DFT results

* K2AgCuBr5 (space group Cmc21): r²SCAN+U+rVV10 heat of formation -1.10 eV/atom